At the PET-OMat-S (machine-learned potential) level, HfWVC₃ (P3̄m1) (0% unlike-species pairs, P3̄m1 ordering) shows a cell volume per atom of 11 Å³ per atom.
At the r²SCAN level, V₂H (C222) (-0.8% biaxial strain parallel to (100)) shows a cell volume per atom of 10 Å³ per atom.
According to LDA, Ge₂Sb₂Te₅ (Cm) has a cell volume per atom of 29 Å³ per atom.
According to PBEsol, Al4HfZrC5 (R3m) (-1.5% biaxial strain in the (0001) plane) has a cell volume per atom of 12 Å³ per atom.